{"formula": "cubic Zn7MgSe8", "sg": "#216", "case": "Ni substitutional on Mg, alloy with ordered site occupancies", "xc": "r2SCAN", "net atomic charge of Ni from Bader analysis, defect charge state +1 [e]": 0.71, "net atomic charge of Ni from Bader analysis, defect charge state 0 [e]": 0.72, "net atomic charge of Ni from Bader analysis, defect charge state -1 [e]": 0.45}
{"formula": "MgZnSe2", "sg": "P-4m2", "case": "Ni on Mg's site, an ordered alloy", "xc": "r2SCAN+rVV10", "net atomic charge of Ni from Bader analysis, defect charge state +1 [e]": 0.73, "net atomic charge of Ni from Bader analysis, defect charge state 0 [e]": 0.73, "net atomic charge of Ni from Bader analysis, defect charge state -1 [e]": 0.45}
{"formula": "(10-14) NiCl2 with one additional NiCl2 unit", "case": "added Ni atom (originally bonded to 4 Cl) carrying 2 PEt3, A = 1.44 nm² per surface cell", "xc": "r2SCAN+rVV10", "remark": "another spin state is close in energy", "QTAIM charge of the Ni atom [e]": 0.57, "total Bader charge on the ligands [e]": 0.71, "outward movement of the Ni atom [Å]": 1.15, "shortest Ni–surface bond length [Å]": 2.14, "number of bonds anchoring the nickel atom to the surface that remain": 2}